- otherwise H-covered Si(001)-2×1, reaction Si3H8(g) → SiH(SiH3)2* + H* (dissociative adsorption) at neighbouring atoms of two dimers in one row (bare Si and bare Si), 2.36 nm² cell: r2SCAN+rVV10 r(Si-Si), bond formed, in the product geometry 2.35 Å, formed H-Si bond length in the final state (FS) 1.49 Å